Calculated properties

[r2SCAN linear response, Monte Carlo] FeAuF6 (I4/m): Curie temperature by linear response = 760 K
[r2SCAN linear response, Monte Carlo] Fe8As (R-3), transition: Curie: Curie temperature by linear response = 1548 K
[r2SCAN+U linear response, Monte Carlo] Ac4NiMn3O12 (R-3), transition: Curie: Curie temperature by linear response = 472 K
[r2SCAN linear response, Monte Carlo] Zn3Ni3Co2Se8 (P-4), transition: Curie: Curie temperature by linear response = 338 K
[PBE+U linear response, Monte Carlo] ilmenite-type NiMnO3, transition: Curie: Curie temperature by linear response = 209 K; vs experiment: Curie temperature 164 °C, or 437 K (ilmenite)
[PBE linear response, Monte Carlo] TiMn (Pm-3m), transition: Curie: Curie temperature by linear response = 419 K
[PBE linear response, Monte Carlo] L12 MnNi3 (Pm-3m), transition: Curie: Curie temperature by linear response = 882 K; vs experiment: Curie temperature 480 °C (long-range ordered, long-range ordered state, approximate)
[PBE linear response, Monte Carlo] MnCo (Pm-3m), transition: Curie: Curie temperature by linear response = 784 K
[r2SCAN linear response, Monte Carlo] TiMnCo2H (Immm), transition: Curie: Curie temperature by linear response = 1177 K